{"compound": "Ba2PdAuIn4", "space_group": "Amm2", "method": "DFT-r2SCAN", "wavelength (dip in reflectance) [nm]": 460, "reflectance (dip in reflectance) [%]": 50}
{"compound": "MgRu2P2", "space_group": "I4/mmm", "method": "DFT-r2SCAN", "wavelength (dip in reflectance) [nm]": 720, "reflectance (dip in reflectance) [%]": 38}
{"compound": "Ca7Al13", "space_group": "P-3m1", "method": "DFT-r2SCAN", "wavelength (dip in reflectance) [nm]": 620, "reflectance (dip in reflectance) [%]": 55}
{"compound": "ScIrCuIn", "space_group": "F-43m", "method": "DFT-r2SCAN", "wavelength (dip in reflectance) [nm]": 500, "reflectance (dip in reflectance) [%]": 40}
{"compound": "Sc4RhZn", "space_group": "F-43m", "method": "DFT-r2SCAN", "wavelength (dip in reflectance) [nm]": 430, "reflectance (dip in reflectance) [%]": 44}
{"compound": "LaPdGa6", "space_group": "P4/mmm", "method": "DFT-r2SCAN", "wavelength (dip in reflectance) [nm]": 670, "reflectance (dip in reflectance) [%]": 54}
{"compound": "SrRhSi3", "space_group": "I4mm", "method": "DFT-r2SCAN", "wavelength (dip in reflectance) [nm]": 480, "reflectance (dip in reflectance) [%]": 42}
{"compound": "MgNi2Al", "space_group": "Fm-3m", "method": "DFT-r2SCAN", "wavelength (dip in reflectance) [nm]": 480, "reflectance (dip in reflectance) [%]": 40}
{"compound": "TlCu4S3", "space_group": "P4/mmm", "method": "DFT-r2SCAN", "wavelength (dip in reflectance) [nm]": 680, "reflectance (dip in reflectance) [%]": 22}
{"compound": "Ru5ZnSi4", "space_group": "P4/mmm", "method": "DFT-r2SCAN", "wavelength (dip in reflectance) [nm]": 570, "reflectance (dip in reflectance) [%]": 36}
{"compound": "Sr3Ag2Sn", "space_group": "Cmmm", "method": "DFT-r2SCAN", "wavelength (dip in reflectance) [nm]": 460, "reflectance (dip in reflectance) [%]": 43}
{"compound": "Cu2ZrSb2O4Se2", "space_group": "I4/mmm", "method": "DFT-r2SCAN", "wavelength (dip in reflectance) [nm]": 500, "reflectance (dip in reflectance) [%]": 32}
{"compound": "Nb3Al3C", "space_group": "Fd-3m", "method": "DFT-r2SCAN", "wavelength (dip in reflectance) [nm]": 430, "reflectance (dip in reflectance) [%]": 45}
{"compound": "Y8AsP3Se4", "space_group": "R-3m", "method": "DFT-r2SCAN", "wavelength (dip in reflectance) [nm]": 650, "reflectance (dip in reflectance) [%]": 8}
{"compound": "FrAmTe2", "space_group": "R-3m", "method": "r2SCAN+rVV10", "wavelength (dip in reflectance) [nm]": 500, "reflectance (dip in reflectance) [%]": 16}
{"compound": "Ir2Te3", "space_group": "R-3c", "method": "DFT-r2SCAN", "wavelength (dip in reflectance) [nm]": 600, "reflectance (dip in reflectance) [%]": 45}